Simulation summary

| Formula | Space group | Functional | Bulk modulus [GPa] |
|---|---|---|---|
| TiSnO$_{4}$ | Cmmm | r2SCAN | 221 |
| Bi2(SeO4)(TeO3)2 | C2/c | r2SCAN | 36 |
| Ti$_{2}$TaMo$_{2}$ | R-3m | r2SCAN+rVV10 | 188 |
| Ru7IrO16 | Immm | r2SCAN | 265 |